First-principles data

- Ca2Si3 (Cmcm): r²SCAN mean Ca Bader volume 14.6 Å^3, mean Si Bader volume 26.6 Å^3
- TlCuZrTe2S (Cmcm): r2SCAN+rVV10 mean Tl Bader volume 28.0 Å^3, mean Cu Bader volume 13.7 Å^3, mean Zr Bader volume 14.2 Å^3, mean Te Bader volume 35.5 Å^3, mean S Bader volume 23.9 Å^3
- BaPd2Se4 (P2_1/m): r2SCAN+rVV10 mean Ba Bader volume 27.4 Å^3, mean Pd Bader volume 20.6 Å^3, mean Se Bader volume 26.6 Å^3
- C10H11NO4 (P-1): r2SCAN+rVV10 mean C Bader volume 9.2 Å^3, mean H Bader volume 6.2 Å^3, mean O Bader volume 15.9 Å^3, mean N Bader volume 7.1 Å^3
- DyAgSe2 (I4_1md): r²SCAN mean Ag Bader volume 21.3 Å^3, mean Dy Bader volume 16.2 Å^3, mean Se Bader volume 30.5 Å^3
- filled skutterudite YFe4P12: r²SCAN mean Y Bader volume 13.7 Å^3, mean Fe Bader volume 10.0 Å^3, mean P Bader volume 15.0 Å^3
- SnRuS (P2_1/c): r²SCAN mean Sn Bader volume 21.1 Å^3, mean Ru Bader volume 16.9 Å^3, mean S Bader volume 18.7 Å^3
- MgCoIr (Imma): r²SCAN mean Mg Bader volume 5.7 Å^3, mean Co Bader volume 14.0 Å^3, mean Ir Bader volume 24.8 Å^3
- ScMgRh4Al2 (P4/mmm): r²SCAN mean Sc Bader volume 9.1 Å^3, mean Mg Bader volume 4.8 Å^3, mean Rh Bader volume 21.7 Å^3, mean Al Bader volume 6.7 Å^3
- Ba2CuGa7 (P-4m2): r²SCAN mean Ba Bader volume 25.8 Å^3, mean Cu Bader volume 18.5 Å^3, mean Ga Bader volume 21.1 Å^3
- LaZrFe2Ge2C (Cm): r²SCAN mean La Bader volume 20.0 Å^3, mean Zr Bader volume 15.1 Å^3, mean Fe Bader volume 12.8 Å^3, mean Ge Bader volume 21.5 Å^3, mean C Bader volume 13.8 Å^3
- RaPb2S3 (Immm): r2SCAN+rVV10 mean Ra Bader volume 30.0 Å^3, mean Pb Bader volume 26.0 Å^3, mean S Bader volume 31.3 Å^3
- C13H9N3O6S2 (P-1): r2SCAN+rVV10 mean C Bader volume 9.8 Å^3, mean H Bader volume 5.7 Å^3, mean O Bader volume 16.0 Å^3, mean N Bader volume 7.0 Å^3, mean S Bader volume 24.4 Å^3
- Y3CmV4O16 (C222): r²SCAN mean Y Bader volume 12.1 Å^3, average QTAIM atomic volume of Cm 16.1 Å^3, mean V Bader volume 7.4 Å^3, mean O Bader volume 15.2 Å^3
- Bi2MnTiO6 (R3): r2SCAN+U mean Bi Bader volume 18.2 Å^3, mean Mn Bader volume 9.9 Å^3, mean Ti Bader volume 7.0 Å^3, mean O Bader volume 13.1 Å^3
- C17H15NO4S (P-1): r2SCAN+rVV10 mean C Bader volume 9.8 Å^3, mean H Bader volume 6.0 Å^3, mean O Bader volume 17.8 Å^3, mean N Bader volume 15.5 Å^3, mean S Bader volume 4.3 Å^3
- Li2CaIn (Fm-3m): r²SCAN mean Li Bader volume 4.1 Å^3, mean Ca Bader volume 17.1 Å^3, mean In Bader volume 62.8 Å^3
- W6MoCr (P4/mmm): r²SCAN mean W Bader volume 16.3 Å^3, mean Mo Bader volume 14.4 Å^3, mean Cr Bader volume 11.0 Å^3
- Ti8Si2Sb (C2/m): r²SCAN mean Ti Bader volume 13.3 Å^3, mean Si Bader volume 23.6 Å^3, mean Sb Bader volume 29.9 Å^3
- MgZrPd6 (P4/mmm): r²SCAN mean Mg Bader volume 5.5 Å^3, mean Zr Bader volume 12.3 Å^3, mean Pd Bader volume 17.9 Å^3
- Ba2MgAg (Cmcm): r²SCAN mean Ba Bader volume 35.2 Å^3, mean Mg Bader volume 29.3 Å^3, mean Ag Bader volume 47.5 Å^3
- Na2La2PaSe6 (C2/m): r2SCAN+rVV10 mean Na Bader volume 9.8 Å^3, mean La Bader volume 22.1 Å^3, mean Pa Bader volume 21.5 Å^3, mean Se Bader volume 40.0 Å^3
- KPt4Ge4 (I422): r²SCAN mean K Bader volume 20.2 Å^3, mean Pt Bader volume 24.9 Å^3, mean Ge Bader volume 14.6 Å^3
- Ca5Mg2 (R-3m): r²SCAN mean Ca Bader volume 23.4 Å^3, mean Mg Bader volume 67.8 Å^3